Simulation summary

Q: What does DFT (r2SCAN) give for a Ga atom (bonded to 5 O; 3.84 Å from the defect) at an O vacancy with one H 2.8 Å away (charge -1; as H on metal; the missing O was bonded to 3 Ga; the metals nearest to the vacant site are Ga at 1.5 Å, Ga at 1.7 Å, Ga at 2.2 Å, Ga at 3.2 Å and Ga at 3.3 Å) in amorphous In-Ga oxide (In:Ga = 1:5) (remark: such values missed their lab check; a learned potential made the glass; metals trap two of the electrons, and in HSE06 such forms are almost never as stable as charge +1)?
A: The NQCC C_Q for Ga-71 is 14.6 MHz and the quadrupolar asymmetry parameter η_Q is 0.41.

Q: What does DFT (r2SCAN) give for a Ga atom (bonded to 5 O; 3.60 Å from the defect) at an O vacancy (charge +2; the missing O was bonded to 3 Ga; nearest metals Ga at 2.2 Å, Ga at 2.3 Å, Ga at 2.4 Å, Ga at 2.9 Å and Ga at 3.3 Å) in a-GaZnO (Ga:Zn = 5:1) (remark: such values missed their lab check; a learned potential made the glass)?
A: The NQCC C_Q for Ga-71 is 10.6 MHz and the quadrupolar asymmetry parameter η_Q is 0.43.